We ran DFT (r2SCAN) on the (100) facet of Sc2NiIn2Sn4 [Cmmm] (t_film = 8.5 Å) and found that its average nearest-neighbor distance ⟨dNN⟩ is 2.781 Å, its geometric slab thickness excluding atomic radii is 6.646 Å and its smallest interatomic separation is 2.596 Å.
We ran DFT-PBEsol on the (110) facet of L10 FeNi (t_film = 3.5 Å) and found that its average nearest-neighbor distance ⟨dNN⟩ is 2.392 Å, its geometric slab thickness excluding atomic radii is 1.688 Å and its smallest interatomic separation is 2.369 Å.
When a 2D form of TaSeTe [P3m1] (4 layers thick) is calculated with r2SCAN+D3(BJ), the average nearest-neighbor distance ⟨dNN⟩ is 2.659 Å, the thickness between the outermost atoms is 23.32 Å and the average spacing between neighboring layers is 6.629 Å.
When a sheet of CoCl3 [P-31m] (3 layers) is calculated with r2SCAN+rVV10, the average nearest-neighbor distance ⟨dNN⟩ is 2.238 Å, the thickness between the outermost atoms is 14.03 Å and the average spacing between neighboring layers is 5.748 Å.
We ran hybrid DFT (HSE06) on the (110) facet of K2MnHgCl6 [P-1] (t_film = 7.2 Å) (remark: not the ground state) and found that its average nearest-neighbor distance ⟨dNN⟩ is 2.489 Å, its geometric slab thickness excluding atomic radii is 8.182 Å and its smallest interatomic separation is 2.295 Å.
We ran DFT (r2SCAN) on the (010) facet of Sn3Ge5C2 [Imm2] (t_film = 7.7 Å) and found that its average nearest-neighbor distance ⟨dNN⟩ is 2.298 Å, its geometric slab thickness excluding atomic radii is 7.345 Å and its smallest interatomic separation is 1.929 Å.
We ran DFT (r2SCAN) on the (110) surface of Pd3In2Sb [Cmcm] (12.2 Å film) and found that its average nearest-neighbor distance ⟨dNN⟩ is 2.688 Å, its geometric slab thickness excluding atomic radii is 10.46 Å and its smallest interatomic separation is 2.654 Å.
When a (111) film of Pd6Zn2B (about 9 Å thick (on the ordered crystal's own axes), with Ni for the outermost Pd) is calculated with DFT-PBEsol, the average nearest-neighbor distance ⟨dNN⟩ is 2.134 Å, the thickness between the outermost atoms is 6.423 Å and the minimum distance d_min from a substitution site to any atom in the rest of the slab is 1.933 Å.